Ga2AlInO6 [R3] by PBEsol (remark: doubtful: it includes the strain energy of another functional's geometry) -> energy of mixing from GaAlO3 and GaInO3 in the R-3 structure 24.33 meV/atom